Computed values

- NaAlS2 in R-3m, compare: structure: DFT (LDA) volume V calculated within the local density approximation (LDA) 17.14 Å^3/atom, E_form calculated within the LDA -1.280 eV/atom
- Sc3V2Ga4 in P63/mcm: DFT (PBE) volume 17.6 Å^3/atom